Computed values

1. alpha-quartz O$_{2}$Si, vacancy–vacancy defect pair (V$_{O}$–V$_{Si}$), total magnetic moment 0 μB for q = 0 and 1 μB for q = -1, metastable configuration at q = -1: r2SCAN meta-GGA (remark: a lower electronic state was found; one vibration describes it poorly; such values missed their lab check) S$_{HR}$ in charge state 0, from the geometry of charge state -1 62, accepting-mode phonon energy ħΩ for charge state 0, along the 0/-1 configuration coordinate 34 meV, S$_{HR}$ in charge state -1, from the geometry of charge state 0 260, accepting-mode phonon energy ħΩ for charge state -1, along the 0/-1 configuration coordinate 15 meV